Simulation summary

r²SCAN run on B substituting for Si at the coincidence interface of B20 CoSi(001) with Ti-terminated TiN(111), one solute atom per 1.15 nm², matched at 6:15 surface cells, rotated by 0°, TiN strained by 1.5% and -2.4% (remark: not checked against measurements; an idealized interface, with no sites tried inside the TiN; the host has moments that may be an artifact; the interface was relaxed in a higher electronic state; the conductor would break within itself first) finished: E_seg at the TiN fracture surface vs. a bulk CoSi substitutional site (negative = bound) = 1.33 eV